Computed values

crystal & symmetry & case & theory & largest spin moment on one atom [μB] & energy relative to the unstrained cell [meV/atom] & uniaxial stress, positive in tension [GPa] \\
\hline
Cd$_{2}$MnTe$_{4}$Zn & Cm & uniaxially strained by +1% along [100] & PBEsol & 4.206 & 0.487 & 0.508 \\